DFT results

| Crystal | Method | Remark | Result |
|---|---|---|---|
| CH2CHC(O)CHCCHC adsorbed on the Ni(111) surface | rev-vdW-DF2 | - | shortest interfacial C–Ni bond, adsorbate C to surface Ni 1.83 angstrom; shortest interfacial O–Ni bond, adsorbate O to surface Ni 1.92 angstrom; d_max(C-C) within the adsorbate 1.47 angstrom; C–O bond distance in the adsorbate 1.32 angstrom |
| CCC* on Al/Ni-terminated NiAl(110) | rev-vdW-DF2 | - | shortest interfacial C–Ni bond, adsorbate C to surface Ni 1.94 angstrom; shortest interfacial C–Al bond, adsorbate C to surface Al 1.95 angstrom; d_max(C-C) within the adsorbate 1.34 angstrom |
| SiC on Ni-terminated delta-Ni2Si(100) (axes b < a < c) | rev-vdW-DF2 | the surface itself rearranges | shortest interfacial C–Ni bond, adsorbate C to surface Ni 1.86 angstrom; shortest interfacial C–Si bond, adsorbate C to surface Si 2.07 angstrom; shortest interfacial Si–Ni bond, adsorbate Si to surface Ni 2.40 angstrom; nearest-neighbor distance from adsorbate Si to surface Si 2.49 angstrom; C–Si bond distance in the adsorbate 1.93 angstrom |